Calculated properties

Q: What does HSE06 hybrid DFT give for O on the N site adjacent to Ge on the Al site in AlN (charge -1, spin 1/2, about C1 symmetry, nucleus: Al with 4 N at 1.85 to 1.90 Å, 3.14 Å from the atom with the most spin) (remark: this charge is never the stable one; the isotropic part lacks core polarization)?
A: The isotropic ²⁷Al HFCC is 18.7 MHz and the axial part b of the aluminum-27 hyperfine interaction (A∥ = A_iso + 2b) is 0.85 MHz.

Q: What does PBEsol on HSE06 geometries give for F on the O site adjacent to Cl on the O site in alpha-Al2O3 in R-3c (charge -1, spin 1/2, about C1 symmetry, nucleus: Al with 5 O at 1.83 to 2.23 Å, 2.44 Å from the atom with the most spin) (remark: this charge is never the stable one; the isotropic part lacks core polarization)?
A: The isotropic ²⁷Al HFCC is 766 MHz and the axial part b of the aluminum-27 hyperfine interaction (A∥ = A_iso + 2b) is 24.4 MHz.